compound; symmetry; system; method; result
NbS3SeW; P3m1; +2% biaxial strain in the (0001) plane, other dimensions held; PBE+D3(BJ); calculated VBM–CBM gap 0.0 eV
gamma-silicon nitride; Fd-3m; -; SevenNet-0 (machine-learned potential); relative energy E_rel (reference: P63/m structure) 176.5 meV atom⁻¹